RPBE gives the Σ53 (950)[001] symmetric tilt grain boundary in bcc W (remark: the same calculation in r2SCAN missed its lab check) a grain boundary energy of 2.588 J m⁻².